Simulation summary

Q: What does r2SCAN, of the electrons alone, at long wavelengths give for ScP3O8F2 (P1, no. 1)?
A: The refraction index is 1.558 and the birefringence is 0.046.

Q: What does DFT-PBE give for WNiSiP (P63mc, no. 186)?
A: The volume is 13.8 Å³ per atom.

Task: estimate the DFT-r2SCAN result for CuZr2Se4 (Fd-3m, no. 227).
Answer: total magnetic moment per atom 0.00 μB/atom

Q: What does the Bethe-Salpeter equation (on r2SCAN's bands) give for LiYCl4 (P2/c, no. 13)?
A: The Eb^BSE (lowest singlet exciton) is 1.136 eV, the energy of the first bright exciton relative to the lowest singlet exciton is 16 meV, the total oscillator strength f_tot of the first bright exciton is 0.11 per nm³ and the E(S1) − E(T1) is 77.5 meV.

Task: estimate the r2SCAN+rVV10 result for SnGeF4 (P21).
Answer: D_calc 4.63 g/cc, energy above the convex hull of competing phases 50 meV atom⁻¹ and cohesion energy 4.16 eV per atom

Task: estimate the DFT-HSE06 result for LuHSe (P-6m2, no. 187).
Answer: calculated energy gap 2.16 eV

Q: What does DFT-r2SCAN give for BiSbS2I2 (Pmc21)?
A: The ε∞ is 8.87.

Q: What does DFT-r2SCAN give for AuSn3Sb6 (R-3m, no. 166)?
A: The volume is 27.9 Å³ per atom.